Calculated properties

1. La5PtZn4 (space group P4/mmm): HSE03 theoretical bandgap energy 0.00 eV
2. Ba₃Ga₂Ge₂ (space group Immm), (010) surface plane, thickness t = 10.0 Å: WC theoretical bandgap energy 0.00 eV
3. Co₄Al₅Si (space group C2/m), (010) surface plane, thickness t = 4.0 Å: DFT-HSE06 theoretical bandgap energy 0.00 eV
4. Co3PtPd2 (space group C2/m), (100) surface, 21.9 Å film: HSE12s theoretical bandgap energy 0.00 eV
5. CrPd₃Cu₃, (0001)-oriented film, thickness: approx. 11 Å, indexing: ordered cell, substitution: Mn for outermost Cr: HISS theoretical bandgap energy 0.00 eV
6. InGa₂As₂Sb (space group I-4m2), (100) surface plane, thickness t = 4.2 Å: DFT-HSE06 theoretical bandgap energy 1.45 eV
7. ordered Ga₀.₅Al₀.₅Bi (space group R3m): HISS theoretical bandgap energy 0.00 eV
8. scheelite strontium tungstate (space group I4₁/a), (101) surface plane, thickness t = 9.8 Å: DFT-HSE06 theoretical bandgap energy 6.07 eV
9. La₄N₂O₃ (space group C2/m): DFT-r2SCAN theoretical bandgap energy 1.93 eV
10. Hf₃TiV₂Si₄Ge₂ (space group Pmm2): optB86b-vdW theoretical bandgap energy 0.00 eV
11. Ba₄Si₂Te₇S (space group Pm): DFT-HSE06 theoretical bandgap energy 2.21 eV
12. KZnP, (11-20)-oriented film, thickness: approx. 10 Å, indexing: ordered cell, substitution: Rb for outermost K: DFT-HSE06 theoretical bandgap energy 1.80 eV
13. In₃GaPAs₃ (space group Cm), (010) surface plane, thickness t = 10.5 Å: HSEsol theoretical bandgap energy 1.44 eV
14. Ca4PtAu (space group C2/c), (001) surface, 10.9 Å film: DFT-r2SCAN theoretical bandgap energy 0.00 eV
15. FePd₃ (space group I4/mmm), (100) surface plane, thickness t = 7.7 Å: DFT-PBEsol theoretical bandgap energy 0.00 eV; vs measured: bulk FePd3 (Pm-3m): band gap = 0 eV (a metal, no gap)
16. Y4GeBiTe2 (space group P2/m): r2SCAN+SOC theoretical bandgap energy 0.00 eV
17. BaIr8P4 (space group I4/m), (110) surface, 22.0 Å film: DFT-HSE06 theoretical bandgap energy 0.00 eV
18. W6Mo (space group Fmmm), (100) surface, 7.9 Å film: mBEEF theoretical bandgap energy 0.00 eV
19. MnFe₄Al₃ (space group P4/mmm), (110) surface plane, thickness t = 7.9 Å: DFT-HSE06 theoretical bandgap energy 0.00 eV
20. Zr₃In₂Al (space group P4/mmm): DFT-HSE06 theoretical bandgap energy 0.00 eV
21. MgSc2Br6 (space group C2/m): DFT (LDA) theoretical bandgap energy 0.00 eV
22. Hf₄Ni₃Cu (space group Pm): HSE12s theoretical bandgap energy 0.00 eV
23. ordered Ga₀.₄Al₀.₆Sb (space group I-4m2), (100) surface plane, thickness t = 4.3 Å: HISS theoretical bandgap energy 2.08 eV
24. AuInTe₂ (space group Pccm), 2D form, 4-layer-thick film: PBEsol+D4 theoretical bandgap energy 0.20 eV
25. Mn2FeGa (space group Fm-3m), (110) surface, 4.1 Å film: DFT (LDA) theoretical bandgap energy 0.00 eV
26. Ba₂CaUO₆ (space group P2₁/c), (010) surface plane, thickness t = 12.2 Å: DFT-HSE06 theoretical bandgap energy 3.41 eV
27. LaPt2Ga (space group P63/mmc), (10-10) surface, 15.2 Å film: HISS theoretical bandgap energy 0.00 eV
28. KLuO₂ (space group P6₃/mmc), (11-20) surface plane, thickness t = 6.7 Å: DFT-r2SCAN theoretical bandgap energy 2.40 eV
29. Ir₂AuZn₃ (space group P4/mmm), (110) surface plane, thickness t = 8.7 Å: HISS theoretical bandgap energy 0.00 eV
30. Sr₂Ag₄Te₃S (space group Amm2): DFT-HSE06 theoretical bandgap energy 1.33 eV
31. TiVO₄ (space group C222₁), (110) surface plane, thickness t = 9.2 Å: DFT-HSE06 theoretical bandgap energy 1.76 eV
32. SrCu₂Se₂ (space group P-3m1): DFT-HSE06 theoretical bandgap energy 1.66 eV